{"compound": "HfRh2Cu", "space_group": "P4/mmm", "method": "PET-MAD-S 1.6 (machine-learned potential)", "volume [Å³ per atom]": 14.5}
{"compound": "MgZnSc4Se8", "space_group": "F-43m", "method": "GGA-PBEsol", "volume [Å³ per atom]": 23.7}